Computed values

Crystal & Symmetry & Theory & Cell volume per atom [Å³ per atom] \\
\hline
FLiSSr & P4/nmm & BEEF-vdW & 18 \\